Computed values

Compound  Symmetry  Theory  Remark  Result
K₂GaO₂F  #164  LDA  doubtful  harmonic average of the effective mass of holes over crystal directions 4.259 m_e
Mg₂ZnTe₃  #164  PET-OMat-S (machine-learned potential)  -  volume 25.9 Å³ per atom